Simulation summary

We ran r2SCAN with HSE06 band edges on V(Ga) in tetragonal BaSr2GaO4F (I4/mcm) and found that its number of unpaired electrons (q = +3) is 0.00, its number of unpaired electrons (q = +2) is 1, its number of unpaired electrons (q = +1) is 0.00, its number of unpaired electrons (q = 0) is 1, its number of unpaired electrons (q = -2) is 1 and its number of unpaired electrons (q = -3) is 0.00. We ran r2SCAN+rVV10 with HSE06 band edges on vanadium substituting for W in tetragonal WOF4 (I4) and found that its number of unpaired electrons (q = +1) is 2, its number of unpaired electrons (q = 0) is 1 and its number of unpaired electrons (q = -1) is 0.00. We ran r2SCAN+rVV10 with HSE06 band edges on Sb(Ge) in hexagonal La3CuGeSe7 (P6_3) and found that its number of unpaired electrons (q = +1) is 0.00, its number of unpaired electrons (q = 0) is 1 and its number of unpaired electrons (q = -1) is 0.00. When H(i) in orthorhombic CuNbS3 (Pnma) is calculated with r2SCAN with HSE06 band edges, the number of unpaired electrons (q = +1) is 0.00 and the number of unpaired electrons (q = 0) is 1. When Cl on O's site in CaAlSiO4F (C2/c) (site 8f at 0.2 0.43 0.91) is calculated with r2SCAN with HSE06 band edges, the number of unpaired electrons (q = +1) is 0.00, the number of unpaired electrons (q = 0) is 1 and the number of unpaired electrons (q = -1) is 0.00. When C(O) in monoclinic Ba8In8O19 (Cm) (Wyckoff position 4b at (0.28, 0.39, 0.22)) is calculated with r2SCAN with HSE06 band edges, the number of unpaired electrons (q = +4) is 0.00, the number of unpaired electrons (q = +3) is 1, the number of unpaired electrons (q = +2) is 0.00, the number of unpaired electrons (q = +1) is 1 and the number of unpaired electrons (q = -2) is 0.00. We ran r2SCAN with HSE06 band edges on Mo(W) in orthorhombic ordered W0.5Mo0.5O3 (Amm2) (remark: Its formation energy is below zero at every Fermi level, so either the crystal takes up this defect in bulk, or a competing phase that would limit it isn't listed) and found that its number of unpaired electrons (q = +3) is 1, its number of unpaired electrons (q = +2) is 0.00 and its number of unpaired electrons (q = 0) is 0.00. When La(Ba) in orthorhombic Ba2TiS4 (Pnma) (Wyckoff 4c, x = 0.02, y = 0.25, z = 0.17) is calculated with r2SCAN+rVV10 with HSE06 band edges (remark: further charges may be stable), the number of unpaired electrons (q = +1) is 0.00 and the number of unpaired electrons (q = 0) is 1. When V(N) in orthorhombic BeGeN2 (Pna2_1) (at (0.07, 0.12, 0.37), Wyckoff 4a) is calculated with r2SCAN with HSE06 band edges (remark: further charges may be stable), the number of unpaired electrons (q = +1) is 0.00, the number of unpaired electrons (q = 0) is 1 and the number of unpaired electrons (q = -1) is 0.00. When O(i) in inverse spinel Zn2SnO4 (P4_122) is calculated with r2SCAN with HSE06 band edges (remark: further charges may be stable), the number of unpaired electrons (q = +1) is 1, the number of unpaired electrons (q = 0) is 0.00 and the number of unpaired electrons (q = -2) is 0.00. When Si(Sb) in tetragonal ScGeSbO6 (P4_2nm) is calculated with r2SCAN with HSE06 band edges (remark: further charges may be stable), the number of unpaired electrons (q = 0) is 1 and the number of unpaired electrons (q = -1) is 0.00. We ran r2SCAN+rVV10 with HSE06 band edges on Te(Cd) in tetragonal ordered Mg0.5Cd0.5Te (P-4m2) (remark: further charges may be stable) and found that its number of unpaired electrons (q = +2) is 0.00, its number of unpaired electrons (q = +1) is 1, its number of unpaired electrons (q = 0) is 0.00 and its number of unpaired electrons (q = -2) is 0.00.